DFT results

Q: What does LAK on r²SCAN geometries give for an In atom (bonded to 6 O at 2.14 to 2.40 Å) in amorphous InGaO_x (In/Ga = 3/1) (defect-free quenched configuration #5) (remark: such values missed their lab check, which had only other elements; a learned potential made the glass)?
A: The nuclear quadrupole interaction constant C_Q(¹¹⁵In) is 74 MHz.

Task: estimate the PBEsol on r²SCAN geometries result for an Ag atom inserted into amorphous TiO2 (charge q = +1, average of all cells) (remark: not checked against measurements; a learned potential made the glass; a lower path may be missing).
Answer: energy barrier to migrate 10 Å from the most stable site 1.33 eV

Task: estimate the RPBE//r²SCAN+rVV10 result for the removal of one surface atom as ZrO2(g) on bare ZrN(100) following oxygen adsorption, 7.2 × 10¹⁴ cm⁻² O added (A = 0.84 nm² per surface cell) (remark: not checked against measurements; a rebuilt layer, which a real surface needn't reach; an upper bound; the slab may be too thin).
Answer: energy cost of removal at the easiest site found, with any ligands abstracted from the surface 6.69 eV

Task: estimate the r²SCAN result for Si-site C complexed with H in the vicinity of the interface between SiO2 and basal-plane 4H-SiC (1.4 Å into the 4H-SiC from its (000-1) carbon-face interface with SiO2 (interface 2)) (remark: one site in one model; shallow levels aren't counted).
Answer: equilibrium charge state for EF = E_VBM of 4H-SiC 1 e and equilibrium charge state at EF = EC in 4H-SiC -1 e

Task: estimate the HSE06 on r²SCAN geometries result for a metal with a share of the trapped electrons at an O vacancy holding one H (charge -1; with two electrons trapped on metals) in amorphous InGaO_x (In/Ga = 1/2) (remark: such values missed their lab check, which had only other elements; a learned potential made the glass; some sites may ionize in a larger cell; some sites aren't minima in HSE06; some sites include a lasting rearrangement of the glass; most sites are probably less stable than at charge +1).
Answer: unsigned ¹¹⁵In QCC (C_Q), avg. of the 6 sites with In–O CN of 5 265 MHz

Q: What does r²SCAN give for a Ga atom (with a share of the trapped electrons; neighbours O at 1.84, 1.91 and 2.11 Å; nearest metal Zn at 2.46 Å; 1.49 Å from the defect) at an O vacancy with one H 2.2 Å away (charge -1; as H on metal; the missing O was bonded to 1 In, 1 Ga and 2 Zn; the metals nearest to the vacant site are Zn at 1.4 Å, Ga at 1.5 Å, Zn at 2.0 Å, In at 2.4 Å and Zn at 3.4 Å) in amorphous In-Ga-Zn oxide (In:Ga:Zn = 4:2:3) (remark: not checked against measurements; a learned potential made the glass; it may ionize in a larger cell; metals trap two of the electrons, and in HSE06 such forms are almost never as stable as charge +1; without the cell's charged background, about 0.2 eV higher per unit of positive charge; with the core hole its sign may differ)?
A: The initial-state Ga 1s core-level shift (CLS) from the mean Ga binding energy in the defect-free film is -0.08 eV and the defect-induced initial-state shift in the Ga 1s binding energy of the same atom is -0.03 eV.

Q: What does transition-state theory on r²SCAN+rVV10 give for the reaction Ge-Ge + CH3OH → Ge-OCH3 + H-Ge of one molecule with one Ge-Ge bond in glassy GeSe (for a typical Ge–Ge bond of 2.72 Å, with 2 Se and 1 Ge neighbors on the attacked atom and 2 Se and 2 Ge on the leaving atom, whose other bonds make angles of 114°, 115° and 127° with this bond) (remark: not checked against measurements; a learned potential made the glass; may be several orders of magnitude too high; no tunnelling or back reaction)?
A: The log₁₀ of the elementary-step rate constant in s⁻¹ once the molecule has reached the bond, at 25 °C is -7.7.

Task: estimate the PBE0-D3(BJ) on r²SCAN+rVV10 geometries result for the reaction S-S + H2O → S-OH + H-S of one molecule with one S-S bond in amorphous GeS2 (at the bond with the lowest transition state found) (remark: barely checked against measurements; a learned potential made the glass; probably about 0.2 eV too low, to judge by coupled cluster on molecules).
Answer: activation energy relative to the molecule's lowest-energy state next to the bond 2.28 eV

Q: What does PBEsol on rescaled r²SCAN geometries give for an extra C atom in amorphous Ta50Si20N30 (in one cell, at the most stable site, with nearby atoms Ta 2.11, Ta 2.11, Ta 2.19, Ta 2.25, Ta 2.43, Ta 2.44 Å away, without zero-point energy) (remark: not checked against measurements; a learned potential made the glass)?
A: The E_sol per atom at the most stable site, diamond reference is -0.73 eV.

Q: What does r²SCAN give for an H atom (neighbours Zn at 1.64 Å (which has 3 O), Ga at 1.77 Å (4 O); nearest O at 2.46 and 2.48 Å) at interstitial H (charge -1; as H on metal; nearest metals Zn at 1.6 Å, Ga at 1.8 Å, Zn at 2.4 Å, Ga at 3.0 Å and Zn at 3.1 Å) in amorphous GaZnO_x (Ga/Zn = 1/1) (remark: such values missed their lab check, which had only other elements; a learned potential made the glass; usually not the lowest form at this charge)?
A: The ²H QCC (C_Q) is 0.054 MHz and the asymmetry parameter η of the electric field gradient tensor is 0.52.

Task: estimate the HSE06-D3(BJ)//r²SCAN+rVV10 result for the reaction SiH3CH3(g) → SiH2CH3* + H* (dissociative adsorption; SiH2CH3 goes to the Ge atom and H to the B atom) at the two atoms of one dimer (bare Ge and bare B) on clean (001) surface of germanium with 2×1 periodicity (lateral cell area of 2.56 nm²) (remark: r2SCAN+rVV10 missed its lab check on barriers; a barrierless path may exist; a higher saddle may lie on the way; a lower path may exist; the saddle covers only a later part of the step; the saddle covers only part of the step; the saddle may be that of another motion).
Answer: reverse barrier height Eb,rev 1.20 eV

Q: What does r²SCAN+rVV10 on rescaled r²SCAN geometries give for the bound F–vacancy pair, with the vacancy on the C site, in Mo2C (space group Pbcn) (F coordinated by 4 Mo and 2 C) (remark: not checked against measurements)?
A: The interstitial F–vacancy binding energy without zero-point correction (positive = attractive) is 0.73 eV and the Eb(F–vacancy) for interstitial F (positive = bound, incl. r²SCAN ZPE) is 0.69 eV.